Simulation summary

mBEEF run on tantalum nitride (P-62m), +2.4% shear strain between [1-100] and [11-20] finished: calculated E_gap = 0.00 eV; vs measured: unstrained TaN (ε, hexagonal, P-62m): band gap 0 eV (a metal, no gap)
DFT (PBEsol) run on Ru3PtGa4 intermetallic (R-3m) finished: N(E) within ~0.2 eV of EF = 0.332 states/eV per atom